| compound | case | functional | remark | result |
|---|---|---|---|---|
| Langmuir–Hinshelwood step MoO2I2* + B* → MoO2I* + BI* on the (321) surface of Mo precovered with 16.2 B per nm² | 1.11 nm² surface supercell | harmonic transition-state theory on optB88-vdW//rev-vdW-DF2 | the same calculation in rev-vdW-DF2 missed its lab check on clean surfaces' barriers; it may split as it lands; the search may have missed a lower arrangement of the layer; may be too fast, as any rise to the separated fragments isn't counted | log10 of the forward reaction rate per site in s⁻¹ at unit coverages and 200 °C 6.7; log10 of the forward reaction rate per site in s⁻¹ at unit coverages and 300 °C 7.8; log10 of the forward reaction rate per site in s⁻¹ at unit coverages and 400 °C 8.6 |
| the aqueous oxidation of the Si-Si bond of SiH(SiH3)2-SiH3 (a cluster model of silicon) by H2O2 | 4 further explicit waters, etchant at 1 mol/L, multistep oxidation | r²SCAN-D4/SMD//B3LYP-D4 | this method missed its lab check; the change with temperature is unreliable | decadic logarithm of the Eyring–Polanyi rate per bond in s⁻¹ at 80 °C with etchant at 1 mol dm⁻³ -2.4 |
| a-In–Ga–Zn–O with cation ratio In:Ga:Zn = 1:3:6 | O atom (bonded to 3 Ga at 1.85 to 1.88 Å), defect-free quenched configuration #8 | HSE06 on r²SCAN geometries | such values missed their lab check; a learned potential made the glass | ¹⁷O QCC (C_Q) 6.03 MHz |
| aqueous acid hydrolysis with H3O⁺ of the Ge–O bond of GeF3–OSi(OH)3 (cluster model of Ge silicate) | 3 additional explicit H₂O, etchant at 1 mol L⁻¹, associative reaction path | ωB97M-V/SMD//B3LYP-D4 | this method missed its lab check; the change with temperature is unreliable | free energy of activation ΔG_act (80 °C, max. rise from reactants or any prior minimum) 48.0 kJ/mol; decadic logarithm of the Eyring–Polanyi rate per bond in s⁻¹ at 80 °C with etchant at 1 mol dm⁻³ 5.8; free energy of activation ΔG_act (160 °C, max. rise from reactants or any prior minimum) 65.6 kJ/mol; decadic logarithm of the Eyring–Polanyi rate per bond in s⁻¹ at 160 °C with etchant at 1 mol dm⁻³ 5.0 |
| Y atom occupying an W site in amorphous Ni55W45 | mean value over the sites sampled | r2SCAN | not checked against measurements; a learned potential made the glass; only 1 site gave a value; sites were chosen for an easy hop of the host's atom | impurity–vacancy binding energy with a neighboring V_W (positive values mean attraction) 0.98 eV |
| wurtzite GaN | defect pair of Sc replacing Ga and a missing N atom, charge +2, spin 1/2, about Cs symmetry, nucleus: Ga with 3 N at 1.88 to 1.89 Å, 3.35 Å from the atom with the most spin | PBEsol on HSE06 geometries | the isotropic part lacks core polarization | gallium-69 contact hyperfine constant -11.5 MHz; Ga-69 dipolar hyperfine constant A_dip (A∥ = A_iso + 2A_dip) 18.7 MHz |
| (2×1)-reconstructed Si(001) slab with the remaining surface sites capped by Cl atoms | reaction SnCl2(g) → SnCl2* (addition to dangling bonds; the Sn atom bridges the two sites) at the two atoms of one dimer (bare Ge and bare Ge), 2.36 nm² surface cell | HSE06-D3(BJ)//r²SCAN+rVV10 with a ωB97M-V cluster correction | not checked against measurements | E(product) − E(separated reactants) -0.91 eV |
| the reaction Ti(C6H6)2* → Ti(cyclo[CCHCHCHCHCH])(C6H6)* + H* on Si-terminated C54-TiSi2(111) precovered with 8.8 Si per nm² | 1.82 nm² cell | RPBE//rev-vdW-DF2 | the search may have missed a lower arrangement of the layer | ETS − EIS, with the adsorbed reactant as initial state 1.29 eV; ETS relative to the gas-phase reactant 0.76 eV; transition-state energy relative to that on the clean surface, both referenced to the gas phase -0.23 eV |